Simulation summary

| formula | space group | case | method | computed lowest direct bandgap [eV] |
|---|---|---|---|---|
| Cs2 Te3 | Cmc21 | +1% uniaxial strain parallel to [100] | AM05 | 0.686 |
| CuAgCrO4 | I-4 | - | mBJ | 0.514 |
| Cd1 F6 Hf1 | R-3 | - | r2SCAN0 | 9.742 |
| Cr2 In1 O8 Sc1 | P-3m1 | - | hybrid DFT (HSE06) | 2.068 |